Calculated properties

HSE06@PBE run on ordered Mg₀.₂₅Cd₀.₇₅O (P3m1, trigonal), +1% uniaxial strain along [0001], other dimensions held finished: theoretical energy band gap = 1.43 eV
DFT-r2SCAN run on CuAu-type In₀.₅Ga₀.₅As finished: compression modulus = 64 GPa
PET-OMAD-S (machine-learned potential) run on In3P2Sb (P3m1) finished: average volume per atom = 28.2 Å^3/atom
HSE03 run on Hg2 Mg1 S1 Te2 (Imm2, orthorhombic), +1% uniaxial strain along [100] finished: theoretical min. direct gap = 0.573 eV
PET-OMat-S (machine-learned potential) run on tin tungsten oxide (SnWO₅) (Pm, monoclinic) finished: arithmetic mean of the Voigt and Reuss shear moduli = 63.83 GPa, E_VRH = 162.2 GPa
DFT-r2SCAN run on Cd1 Mg2 S1 Se2 (Cmc2₁, orthorhombic) finished: lattice constant a = 12.54 angstrom, b-axis length = 7.262 angstrom, unit-cell edge length c = 6.805 angstrom, density ρ = 3.761 g/cm^3, average nearest-neighbor distance = 2.504 angstrom
MEAM (force field) run on 4H-SiC, +3% biaxial strain in the (0001) plane, other dimensions held finished: strain energy = 35.94 meV/atom, mean in-plane normal stress in the tension-positive convention = 17.53 GPa
DFT-r2SCAN run on CsCl-type RbI finished: effective mass of electrons = 0.30 m0 [experimental value: RbI (Fm-3m): electron mass 0.72 m_e (polaron mass, cyclotron resonance)]
PET-OMat-S+D3(BJ) (machine-learned potential) run on S1 Se1 Sn1 (P3m1, trigonal), P3m1 order with 10% unlike pairs finished: average volume per atom = 24.1 Å^3/atom
DFT-HSE06 run on vanadium tin sulfide (VSnS₄) (P2/m, monoclinic) (remark: not the ground state) finished: maximum local spin moment = 1.149 μ_B
PBE+D3 run on ordered Sb₀.₅P₁.₅In (P6̄m2, hexagonal), on the lattice of SbIn2As3 finished: theoretical energy band gap = 0.00 eV
SCAN run on zirconium iron antimonide (Zr₃Fe₄Sb₂) (P6̄2m, hexagonal), +4.5% uniaxial strain along [11-20] (remark: doubtful: the average over energy may be far from the value at the Fermi level itself, and can even change the other way) finished: density of states N(E) averaged over approximately EF ± 0.2 eV = 0.757 states/eV per atom
DFT-PBEsol run on scandium aluminum nitride (Sc₂AlN₃) (P3̄m1, trigonal) (remark: doubtful: the gap is so narrow that the bands may be inverted) finished: hole effective mass (harmonic mean over directions) = 0.437 m0
DFT-PBE run on B2 AlCo (remark: without LO-TO splitting) finished: top zone-centre optical mode = 327 cm⁻¹
PET-OMAD-S (machine-learned potential) run on scandium indium aluminum nitride (ScInAlN₃) (P3m1, trigonal) finished: arithmetic mean of the Voigt and Reuss shear moduli = 120.0 GPa, E_VRH = 302.3 GPa, second-order elastic constant C11 = 388.8 GPa, second-order elastic constant C12 = 135.8 GPa, second-order elastic constant C13 = 101.9 GPa, second-order elastic constant C33 = 432.0 GPa
PBEsol+U run on ordered Hf₀.₅Zr₀.₅O₂ (Pc, monoclinic) finished: hole effective mass (harmonic mean over directions) = 1.753 m0